At the r²SCAN level, Mg6In5Ga (Cmmm) shows an interband imaginary permittivity ε″ at 0.5 eV of 18, an interband imaginary permittivity ε″ at 0.75 eV of 7.6, an interband imaginary permittivity ε″ at 1 eV of 23, an interband imaginary permittivity ε″ at 1.25 eV of 30, an interband imaginary permittivity ε″ at 1.5 eV of 13 and an interband imaginary permittivity ε″ at 2 eV of 33.
According to r²SCAN+rVV10, RbNpS₂ (R3̄m) has an electron DOS effective mass of 0.77 m₀, a Nc at room temperature of 1.7e+19 per cm³, a separation between the lowest conduction band and the next one of the same spin of 0.64 eV, an E_CBM(opposite spin) − E_CBM of 0.47 eV, a hole effective mass mp* of 1.1 m₀ and a m*_DOS,h of 1.5 m₀.